non-crystalline InGaZnO$_{4}$, O atom (bonded to 2 In, 1 Ga and 1 Zn; 3.98 Å from the defect) at an O vacancy (charge 0; the missing O was bonded to 2 In, 1 Ga and 1 Zn; nearest metals In at 1.9 Å, Zn at 2.0 Å, Ga at 2.0 Å, In at 2.1 Å and Zn at 3.3 Å) | LAK on r2SCAN geometries (remark: such values missed their lab check; a learned potential made the glass) | quadrupole coupling C_Q of ¹⁷O -2.98 MHz